DFT results

compound	case	method	remark	result
bare β-Si$_{3}$N$_{4}$ (0001) surface	Si atom (in Cl4Si2; bonded to 3 Cl and Si, and to N of the surface) of reacted Si2Cl6 (split into Cl4Si2 (on N and Si) and 2 × Cl (on Si)), at a coverage of 0.67/nm²	HSE06 ΔSCF on r²SCAN+rVV10 geometries	its lab check passed, but had no case like this; the surface is metastable, as it has a lower form; other products may be lower	core-level Si 2p3/2 binding energy (from the vacuum level of the adsorbate-free surface, calibrated to one measured line) 108.62 eV; core-level Si 2p3/2 binding-energy shift (relative to the substrate's own line) 1.81 eV
clean Si(100)-p(2×2) with buckled dimers	surface Si atom (bonded to 3 Si, and to N of the adsorbate; 0.3 Å below the adsorbate-free surface's top heavy atom) beside intact adsorbed SiH2(NHtBu)2, at a coverage of 0.42/nm²	r²SCAN ΔSCF on r²SCAN+rVV10 geometries	its lab check passed, but had no case like this; at best metastable, as a reacted form is lower	core-level Si 2p3/2 binding energy (from the vacuum level of the adsorbate-free surface, calibrated to one measured line) 105.00 eV; core-level Si 2p3/2 binding-energy shift (relative to the substrate's own line) 0.75 eV; initial-state part of the Si 2p3/2 shift (relative to the substrate's own line) 0.66 eV; final-state (screening) part of the Si 2p3/2 shift (relative to the substrate's own line) 0.09 eV
adsorbate-free (100) surface of Si$_{0.5}$Ge$_{0.5}$ with p(2×2)-ordered tilted dimers	surface Si atom (bonded to 2 Si and Ge, and to C of the adsorbate; 0.4 Å below the adsorbate-free surface's top heavy atom) beside reacted Pt(MeCp)Me3 (split into C8H13Pt (on Ge and Si) and CH3 (on Si)), at a coverage of 0.82/nm²	PBEsol ΔSCF on r²SCAN+rVV10 geometries	its lab check passed, but had no case like this; one random arrangement of the alloy; other products may be lower	core-level Si 2p3/2 binding energy (from the vacuum level of the adsorbate-free surface, calibrated to one measured line) 104.14 eV; core-level Si 2p3/2 binding-energy shift (relative to the substrate's own line) -0.15 eV
($\bar{1}$11)-oriented monoclinic HfO$_{2}$ after surface hydroxylation (2.3 × 10¹⁴ terminal and 2.3 × 10¹⁴ bridging OH groups/cm²)	Si atom (bonded to 3 H, and to O of the surface) of intact adsorbed SiH3Cl, at a coverage of 0.76/nm²	r²SCAN ΔSCF on r²SCAN+rVV10 geometries	its lab check passed, but had no case like this; partly dissociated, with a bond stretched by over 18%; at best metastable, as a reacted form is lower	core-level Si 2p3/2 binding energy (from the vacuum level of the adsorbate-free surface, calibrated to one measured line) 106.24 eV